baddeleyite-type hafnium oxide, F at the O position neighboring N at the O position, defect charge 0, O sites with CN = 3 (host O–Hf 2.04–2.14 Å) and CN = 4 (host O–Hf 2.14–2.25 Å); r2SCAN meta-GGA; Bader charge of Hf (mean over 2 atoms 1.8 Å from the defect's centre) 2.61 e; Bader charge of O (one atom 2.6 Å from the defect's centre) -1.35 e; Bader charge of O (one atom 2.7 Å from the defect's centre) -1.30 e; Bader charge of Hf (one atom 2.7 Å from the defect's centre) 2.62 e; Bader charge of O (one atom 2.8 Å from the defect's centre) -1.35 e; Bader charge of O (one atom 2.9 Å from the defect's centre) -1.35 e